Computed values

With HSE06@PBE, we obtain for a magnesium dicarbide(001) slab (No. 139) (thickness t = 16.9 Å) a calculated direct gap E_g,dir of 3.563 eV.